Simulation summary

adsorbate-free Co(0001), C atom (bonded to 3 H and C) of intact adsorbed BuSH, coverage 1.19 per nm² by r²SCAN ΔSCF on r²SCAN+rVV10 geometries (remark: not checked against measurements; at best metastable, as a reacted form is lower) → initial-state part of the C 1s shift (relative to C bonded to 3 H and C in gaseous BuSH, after adding the adsorbate-free surface's work function) 0.95 eV
dried a-SiO2 slab with a free OH coverage of 1.4 nm⁻² and strained Si exposed at the surface, C atom (in C5H13AlO; bonded to 3 H and Al; one of 2 alike) of reacted AlMe2(OiPr) (inserted into a surface Si-O bond), coverage 0.69 per nm² by r²SCAN ΔSCF on r²SCAN+rVV10 geometries (remark: not checked against measurements; one small patch, and a learned potential made the glass; the surface is metastable, as it has a lower form; other products may be lower) → initial-state part of the C 1s shift (relative to C bonded to 3 H and Al in gaseous AlMe2(OiPr)) 0.18 eV